First-principles data

Task: estimate the r2SCAN result for CaAs2O6 [P-31m, trigonal] (remark: without LO-TO splitting).
Answer: highest optical phonon frequency at Γ 758 cm⁻¹

Q: What does r2SCAN give for WRh3 [P6_3/mmc, hexagonal] (evaluated at temperature T = 300 K) (remark: metallic, and in good metals electrons carry most of the heat; the lattice part leaves out scattering by electrons, so may be too high)?
A: The κ_e (Wiedemann–Franz, 300 K) is 34 W/(m K), the a-axis phonon thermal conductivity κ_ph is 12 W/(m K), the b-direction phonon thermal conductivity k_ph is 12 W/(m K) and the lattice thermal conductivity along the c axis is 20 W/(m K).

Q: What does r2SCAN+U give for SrCo2(PO4)2 [P-1, triclinic] (evaluated at temperature T = 300 K)?
A: The lattice contribution to the thermal conductivity along a within one grain of size 100 nm is 1.9 W/(m K), the b-axis κ_ph within one 100 nm crystallite is 1.6 W/(m K) and the lattice contribution to the thermal conductivity along c within one grain of size 100 nm is 1.6 W/(m K).

Task: estimate the r2SCAN result for Ca2ZnAs2 [Cmc2_1, orthorhombic].
Answer: single-crystal elastic constant C11 127 GPa, single-crystal elastic constant C12 35.3 GPa, single-crystal elastic constant C13 30.4 GPa, single-crystal elastic constant C22 91.4 GPa, single-crystal elastic constant C23 35.0 GPa and single-crystal elastic constant C33 65.5 GPa

Q: What does r2SCAN give for 15R-zinc monosulfide?
A: The frequency of the highest phonon mode is 343 cm⁻¹, the highest zone-center longitudinal optical phonon frequency is 343 cm⁻¹, the mean phonon frequency is 214 cm⁻¹, the equivalent Debye temperature for the first phonon frequency moment is 410 K, the max. phononic bandgap width is 66 cm⁻¹ and the ZPVE is 39.8 meV per atom.
Experiment gives ZnS (phase not stated) a Debye temperature of 315 K. Experiment gives ZnS (β, F-43m) a zone-centre LO phonon of 352 cm⁻¹.

Task: estimate the r2SCAN result for the In 3d core level of Ti3InN [Pm-3m, cubic] (reference: indium, in space group 139).
Answer: XPS binding energy referenced to E_F 443.72 eV, XPS chemical shift -0.18 eV, core-level shift in the initial-state approximation -0.17 eV and core-hole screening contribution to the binding energy shift -0.01 eV

Task: estimate the r2SCAN result for SrFe4Sb12 [Im-3, cubic].
Answer: one-dimensional rms displacement of Sr atoms at 0 K 0.047 Å, one-dimensional rms displacement of Fe atoms at 0 K 0.039 Å and one-dimensional rms displacement of Sb atoms at 0 K 0.036 Å

Task: estimate the r2SCAN result for K3ReO2(CN)4 [P-1, triclinic].
Answer: one-dimensional rms displacement of K atoms at 0 K 0.068 Å, one-dimensional rms displacement of Re atoms at 0 K 0.039 Å, one-dimensional rms displacement of C atoms at 0 K 0.069 Å, one-dimensional rms displacement of O atoms at 0 K 0.070 Å and one-dimensional rms displacement of N atoms at 0 K 0.085 Å